Simulation summary

[PET-OMat-S (machine-learned potential)] hexagonal ZrNi2In3 (P6/mmm, #191): mean atomic volume = 18.8 Å3/atom